DFT results

When an O atom (neighbours Zn at 1.96 Å (which has 4 O), In at 2.02 Å (5 O), In at 2.14 Å (6 O)) in amorphous In-Zn-O with In:Zn = 1:1 (sample 1, generated by quenching, no defect introduced, smeared by 1 eV, energy axis anchored to the peak position measured for ZnO) is calculated with r2SCAN with a full core hole (remark: such values missed their lab check; a learned potential made the glass), the oxygen K-edge photoabsorption onset (defined by σ reaching 0.25 Mb) is 531.16 eV, the centre of gravity of the oxygen K-edge X-ray absorption spectrum over 528–548 eV is 538.33 eV, the location of the 1st of 2 maxima in the O K-edge absorption cross-section is 533.8 eV and the photon energy of O K-edge absorption peak 2 of 2 is 536.0 eV.
We ran PBE0-D3(BJ)//ωB97X-D3(BJ) on the gas-phase dissociative ionization e⁻ + AsHMe2 → AsMe2 + H⁺ + 2 e⁻ (remark: not checked against measurements) and found that its 0 K thermochemical threshold energy is 16.59 eV.
We ran ωB97M-V/SMD//B3LYP-D4 on the aqueous cleavage of the Hf-O bond of Hf(OH)3-OAl(OH)2(H2O) (a cluster model of doped or mixed HfO2) by water (hydrolyzed in pure water, 3 more waters included explicitly) (remark: this method missed its lab check; the metal has fewer neighbors than in many solids, so may react far more easily than its film; the metal may hold too few waters; ωB97M-V's barriers on metals are below measured ones; forms with a further bridge, which can be much lower, were left out) and found that its gas-phase electronic contribution to ΔG‡ at 25 °C is 83.6 kJ mol⁻¹, its implicit solvation term in ΔG‡ (25 °C) is -25.6 kJ mol⁻¹, its contribution of the zero-point energy change to the free energy of activation at 25 °C is 1.4 kJ mol⁻¹, its thermal enthalpy term in the activation free energy at 25 °C is -4.7 kJ mol⁻¹ and its ΔG‡ − ΔH‡ at 25 °C (entropic term, −TΔS‡) is 9.7 kJ mol⁻¹.
We ran rev-vdW-DF2 on r2SCAN+rVV10 geometries on one Mn atom on free-standing monolayer InSe with one Se vacancy in the upper face (remark: not checked against measurements; a trap on the path costs more to leave; from below, a trap on the path costs more to leave; leaving the opening costs more) and found that its out-of-plane diffusion barrier across the sheet from the top side, from the landing site is 0.65 eV.
When an O atom (bonded to 2 Ga and 1 Zn; 2.64 Å from the defect) at an O vacancy holding one H (charge +1; as H on metal; the missing O was bonded to 2 In and 2 Ga; nearest metals Ga at 1.8 Å, Ga at 2.0 Å, In at 2.3 Å, In at 2.4 Å and Ga at 3.4 Å) in amorphous InGaZnO_x (In/Ga/Zn molar ratio 4/1/1) is calculated with r²SCAN (remark: not checked against measurements; a learned potential made the glass; without the cell's charged background, about 0.2 eV higher per unit of positive charge; with the core hole its sign may differ), the O 1s binding energy shift in the initial-state approximation, relative to the O mean in the pristine film is 0.05 eV and the initial-state O 1s core-level binding energy shift relative to the same atom in the defect-free structure is 0.25 eV.
We ran r²SCAN on a Zn atom (bonded to 4 O; 2.89 Å from the defect) at interstitial H (charge -1; as a hydroxyl; nearest metals Zn at 2.4 Å, Zn at 2.7 Å, In at 2.7 Å, In at 2.7 Å and In at 2.8 Å) in amorphous InGaZnO_x (In/Ga/Zn molar ratio 1/3/6) (remark: such values missed their lab check; a learned potential made the glass; metals trap two of the electrons, and in HSE06 such forms are almost never as stable as charge +1; includes a lasting rearrangement of the glass) and found that its ⁶⁷Zn C_Q is 33.7 MHz and its quadrupole asymmetry parameter η is 0.41.
When bis(ethylcyclopentadienyl)ruthenium adsorbed on a full inhibitor layer of butylphosphonic acid (bound by BuPO3H2 → PC4H10O3* + ½ H2; 5.9 per nm²), less one molecule per cell, on Mo(110) (clean surface) (10 Pa gas pressure, 1.54 nm² cell) is calculated with transition-state theory on r2SCAN+rVV10 (remark: not checked against measurements; the reference layer relaxed to a lower form; with estimated vibrations), the log10 of the equilibrium fractional coverage of the molecular (non-dissociated) precursor state at 250 °C, ignoring its reactions is -8.8.
We ran PBEsol ΔSCF on r2SCAN+rVV10 geometries on a surface Hf atom (bonded to 7 O, and to F of the adsorbate; 3.7 Å below the adsorbate-free surface's top heavy atom) beside intact adsorbed ClF3 on amorphous HfO2 with 6.7 OH per nm² (coverage 0.84 per nm²) (remark: its lab check passed, but had no case like this; one small patch, and a learned potential made the glass; at best metastable, as a reacted form is lower; less sure for a transition metal in a compound) and found that its binding energy offset of the hafnium 4f7/2 photoemission peak from the substrate's own peak is 0.53 eV.
When a free-standing (01-12) film of 8 cation layers cut from α (corundum, R-3c) Al2O3 (indexed on a 4.8 × 4.8 × 13.0 Å cell, with 1 NH3 taken up on each face per 24 Å² cell) is calculated with r2SCAN+rVV10 (remark: not checked against measurements; sensitive to the arrangement of H), the magnitude of the vacuum-level step across the film is 0.01 eV and the change in ionization potential relative to the bare film (from the bulk VBM, averaged over both surfaces) is -2.55 eV.
When gaseous MoCp2(NH2) (name: amidobis(cyclopentadienyl)molybdenum) is calculated with r2SCAN-D4//ωB97X-D3(BJ) (remark: not checked against measurements), the vertical ionization potential is 5.24 eV, the adiabatic ionisation energy is 5.18 eV, the EA_adiab is 0.55 eV and the vertical detachment energy of the anion is 0.85 eV.
When a free pair of neutral hydrogen and nickel atoms (different orbitals for different spins, lowest state found) is calculated with scalar-relativistic r2SCAN, the twice the total spin projection (2S_z) at 0.6 Å is 1, the twice the total spin projection (2S_z) at 0.7 Å is 1, the twice the total spin projection (2S_z) at 0.8 Å is 1, the twice the total spin projection (2S_z) at 0.9 Å is 1, the twice the total spin projection (2S_z) at 1 Å is 1 and the twice the total spin projection (2S_z) at 1.1 Å is 1.
When a metal with a share of the trapped electrons at interstitial H (charge -1; with two electrons trapped on metals) in amorphous In-Ga-O with In:Ga = 1:1 is calculated with r2SCAN ΔSCF (remark: not checked against measurements; a learned potential made the glass; without the cell's charged background, about 0.2 eV higher per unit of positive charge; some sites may ionize in a larger cell; most sites include a lasting rearrangement of the glass; most sites are probably less stable than at charge +1), the Ga 2p XPS binding-energy shift from the element's average in the defect-free film (mean over 6 Ga-occupied sites) is -0.62 eV, the lowest Ga 2p binding energy shift among 6 Ga sites with respect to the Ga average in the defect-free film is -1.21 eV and the Ga 2p binding energy minus its mean over Ga atoms in the defect-free film, highest of 6 sites where the atom in question is Ga is -0.32 eV.
We ran r2SCAN ΔSCF on r2SCAN+rVV10 geometries on an O atom (in O3; bonded to 2 O) of reacted O3 (turned into CH3O3 (with CH3 from the slab, on Si)) on α-cristobalite-type SiO2(101) with 4.9 CH3/nm² attached to surface silicon atoms (adsorbed at a surface density of 0.61 × 10¹⁴ per cm²) (remark: its lab check passed, but had no case like this; other products may be lower; less sure, as electrons probably drifted into a level that the hole pulls down) and found that its binding energy Eb of the oxygen 1s level with respect to the vacuum level of the surface without adsorbates (calibrated to one measured line) is 540.01 eV, its binding energy offset of the oxygen 1s photoemission peak from the substrate's own peak is 3.19 eV and its ΔBE_final(O 1s) vs. substrate peak is -0.45 eV.
We ran harmonic transition-state theory on r2SCAN+rVV10//rev-vdW-DF2 on cyclo[CH(SiI)CHCHCHCH]* → Cp(ads) + SiI* on the Ni/Si-terminated (111) surface of NiSi (remark: the same calculation in rev-vdW-DF2 missed its lab check on barriers; the barrier may be too low, as DFT didn't follow the whole path) and found that its log₁₀ of the forward rate constant kf (s⁻¹) at 200 °C is 7.1, its log₁₀ of the forward rate constant kf (s⁻¹) at 300 °C is 8.3, its log₁₀ of the forward rate constant kf (s⁻¹) at 400 °C is 9.2 and its log10 of the reverse reaction rate per site in s⁻¹ at unit coverages and 300 °C is -1.3.
When the gas-phase reaction Ge(OMe)2 → Ge(OMe) + OMe is calculated with a collision-limit estimate on ωB97M(2)//PBE0-D3(BJ) (remark: not checked against measurements), the log10 of the upper-bound first-order rate constant (s⁻¹) in the high-pressure limit at 200 °C is -24.6, the log10 of the upper-bound first-order rate constant (s⁻¹) in the high-pressure limit at 300 °C is -17.1 and the log10 of the upper-bound first-order rate constant (s⁻¹) in the high-pressure limit at 400 °C is -11.8.
We ran rev-vdW-DF2 on a bilayer of H-MoSTe (Te-Mo-S from the bottom) on MoSe2 sliding from AbA BaB to AbA CbC stacking (registry given bottom first, anions in caps, strained to a shared lattice constant a) (remark: not checked against measurements; sensitive to the choice of valence shells) and found that its areal interlayer binding energy with AbA BaB stacking order is 24.23 meV/Å², its energy barrier for sliding out of AbA BaB stacking is 40.18 meV per unit cell, its activation energy per unit area for sliding away from the AbA BaB registry is 4.216 meV/Å², its activation barrier Ea along the sliding path from AbA CbC stacking is 1.34 meV per unit cell and its ideal interlayer shear strength for sliding from AbA BaB stacking is 791 MPa.
When the appearance of F⁺ from gaseous BF2Br under electron impact (co-products: BFBr + 2 e⁻) is calculated with ωB97M-V//ωB97X-D3(BJ) (remark: not checked against measurements), the 0 K thermochemical threshold energy is 24.66 eV.
When an O atom (neighbours Ga at 1.83 Å (which has 3 O), Zn at 1.92 Å (4 O), In at 2.08 Å (5 O); 2.78 Å from the defect) at an O vacancy (charge +1; the missing O was bonded to 2 Ga and 1 Zn; nearest metals Ga at 1.6 Å, Zn at 1.7 Å, Ga at 2.1 Å, Zn at 3.6 Å and Zn at 3.6 Å) in a-InGaZnO4 model prepared by cooling at 3 K/ps is calculated with HSE06 on r2SCAN geometries (remark: not checked against measurements; a learned potential made the glass; this form is never the stable one in HSE06), the isotropic hyperfine interaction constant of the ¹⁷O nucleus is -31.8 MHz, the oxygen-17 principal hyperfine parameter A of smallest magnitude is -22.8 MHz, the intermediate-magnitude principal component of the oxygen-17 hyperfine interaction is -23.0 MHz and the oxygen-17 principal hyperfine parameter A of largest magnitude is -49.8 MHz.
We ran r²SCAN on an O atom (bonded to 1 In, 1 Ga and 1 Zn; 1.81 Å from the defect) at interstitial H (charge -1; as a hydroxyl; nearest metals Zn at 2.4 Å, Zn at 2.4 Å, Zn at 2.6 Å, In at 2.9 Å and In at 3.0 Å) in amorphous InGaZnO_x (In/Ga/Zn molar ratio 2/1/2) (remark: not checked against measurements; a learned potential made the glass; it may ionize in a larger cell; metals trap two of the electrons, and in HSE06 such forms are almost never as stable as charge +1; includes a lasting rearrangement of the glass; without the cell's charged background, about 0.2 eV higher per unit of positive charge; with the core hole its sign may differ) and found that its O 1s binding energy shift in the initial-state approximation, relative to the O mean in the pristine film is -0.07 eV and its initial-state O 1s core-level binding energy shift relative to the same atom in the defect-free structure is 0.13 eV.
When the gas-phase dissociative electron attachment e⁻ + AlCl2(StBu) → AlCl(StBu)⁻ + Cl is calculated with ωB97M-V//ωB97X-D3(BJ) (remark: not checked against measurements), the 0 K thermochemical threshold energy is 2.93 eV.
We ran CCSD(T)//ωB97X-D3(BJ) on electron-impact ion-pair formation from gas-phase PS2 giving PS⁺ and S⁻ (remark: not checked against measurements) and found that its 0 K thermochemical threshold energy is 8.94 eV.
We ran rev-vdW-DF2 on Si-terminated TaSi2(10-12) with one Ta atom 3.3 Å below the surface replaced by In (remark: this method missed its lab check on pure metals) and found that its substitution energy of In for Ta (In referenced to gas-phase InH3 minus 3/2 H2, Ta to solid Ta) is 1.83 eV and its seg. energy (ref. like site at depth 4.2 Å, negative favors this site) is -0.47 eV.
When an H atom (of a hydroxyl; nearest O at 0.979 and 1.78 Å; its O has Zn at 1.96 Å (which has 4 O), In at 2.13 Å (5 O)) at interstitial H (charge +1; as a hydroxyl; nearest metals Zn at 2.3 Å, In at 2.5 Å, Zn at 2.6 Å, In at 2.7 Å and Zn at 3.2 Å) in amorphous In-Ga-Zn oxide (In:Ga:Zn = 1:1:2) is calculated with r²SCAN (remark: such values missed their lab check, which had only other elements; a learned potential made the glass), the ²H quadrupolar coupling constant (C_Q) is 0.247 MHz and the quadrupole asymmetry parameter η is 0.10.
We ran LDA on r2SCAN+rVV10 geometries on an unsupported (100) slab of rutile TiO2 (space group P42/mnm) containing 2 cation layers (without adsorbed species) (remark: not checked against measurements; the film left that phase as it relaxed, and what it became depends on the search; these methods wrongly put other TiO2 phases below rutile) and found that its excess energy over the rutile-type (P42/mnm) bulk crystal is 819.5 meV per cation.